Computed values

compound & case & functional & remark & result \\
\hline
V_O–H complex near the a-SiO₂/a-InGaZnO₄ interface & 5.6 Å into the amorphous SiO2 from interface 1 & hybrid DFT (HSE06) & one site in one model; the passivant doesn't stay bonded at the defect; binding against interstitial H probably comes from the glass's unlike sites, not an attraction; an unsure charge correction; its depth differs with its charge; not checked against measurements & binding energy (positive if bound) relative to interstitial H 4.1 Å into the amorphous SiO2 (Fermi level at mid-gap of amorphous InGaZnO4) 0.78 eV \\
an O dangling bond (backed by one Si) with added H near the interface of SiO2 on the polar faces of 4H-SiC & 3.3 Å into the amorphous SiO2 from interface 1, the Si face, (0001), of 4H-SiC against SiO2 & DFT (r2SCAN) & one site in one model; a lower structure may be missing; the same calculation in HSE06 missed its lab check & binding energy (positive if bound) relative to interstitial H 4.1 Å into the amorphous SiO2 (Fermi level at the VBM of 4H-SiC) 3.16 eV; binding energy (positive if bound) relative to interstitial H 4.1 Å into the amorphous SiO2 (Fermi level at mid-gap of 4H-SiC) 3.75 eV; binding energy (positive if bound) relative to interstitial H 4.1 Å into the amorphous SiO2 (Fermi level at the CBM of 4H-SiC) 2.32 eV \\